formula	space group	system	functional	remark	result
Li₂NaTa₃O₉	P3̄m1, No. 164	-	HISS+SOC	-	volume per atom 12.1 Å³/atom
RbCO₃	R3̄c, No. 167	-1.2% biaxial strain in the (11-20) plane	GGA-PBEsol	-	lowest zone-center optical phonon frequency (negative if imaginary) 32.53 cm^-1
Ti₃NbCN₃	Pmm2, No. 25	-	GGA-PBEsol	without LO-TO splitting	highest optical phonon frequency at Γ 675 cm^-1
ordered MgS₀.₆Te₀.₄	I4̄m2, No. 119	-	LDA	-	volume per atom 26.2 Å³/atom